[r2SCAN+rVV10] α-cristobalite SiO2(101) with 4.9 single silanols per nm², reaction Zr-O-H* + TiCl4 → Zr-O-TiCl3* + HCl (next cycle's ligand exchange; following O-H* + ZrCl4 → O-ZrCl3* + HCl and then O-ZrCl3* + H2O → O-ZrCl2(OH)* + HCl and then O-ZrCl2(OH)* + H2O → O-ZrCl(OH)2* + HCl and then O-ZrCl(OH)2* + H2O → O-Zr(OH)3* + HCl; the grafted Zr is bonded to one O and one OH of the surface), 1.63 nm² cell (remark: other bonds change too): outward dipole change Δμ per cell (TS − initial surface) = -0.70 e Å, top of the slab's occupied states referenced to vacuum after the step once any gaseous product has left = -7.69 eV, slab LUMO energy relative to vacuum after the reaction step (any gaseous product removed) = -4.16 eV, Δμz per cell (z outward, surface after the step minus surface before, any gaseous product removed) = -0.55 e Å